Formula	Symmetry	Theory	Result
TlLiS	No. 156	r2SCAN meta-GGA	lowest ω_opt(Γ) (< 0 if imaginary) 100.8 cm^-1; one-third of the trace of the high-frequency dielectric tensor 5.915; static refractive index n(0) averaged over directions 2.432
GaZnSm2	No. 123	DFT (PBEsol)	lowest ω_opt(Γ) (< 0 if imaginary) 79.48 cm^-1